Calculated properties

| Crystal | Space group | System | Functional | Result |
|---|---|---|---|---|
| alpha-strontium metasilicate (10-1) surface | C2/c, no. 15 | - | r²SCAN | surface energy 0.7 J/m2 |
| BCu3Se3 (021) surface | Pnma, no. 62 | - | r2SCAN+rVV10 | surface energy 0.4 J/m2 |
| MgNiSi | P6_3mc, no. 186 | - | r²SCAN | volume 14 Å³/atom |
| O3Sn2Sr | Pcca, no. 54 | - | HSE | calculated least direct gap 3.00 eV |
| K3Y3AgMgGaSe3S6 | P1 | P on S's site | the study of a defect (r2SCAN, against HSE06's band edges, with one trapped carrier's self-interaction removed) | defect's formation energy in mid-gap, under the growth that favours it 1.57 eV |
| BeMgTe2 | I-42d, no. 122 | Sb_Te | r2SCAN+rVV10, against HSE06's band edges | defect's donor level, below the conduction-band bottom 2.53 eV; dopant acceptor level above the valence-band top 0.97 eV; defect's deepest level, from the nearer band edge 0.97 eV |
| anti-Ruddlesden–Popper Ca4As2O | I4/mmm | (103) surface | r²SCAN | surface energy 0.9 J/m2 |
| scandium tellurate (Sc2TeO6) | P321, no. 150 | - | r²SCAN | calculated band gap 3.7 eV |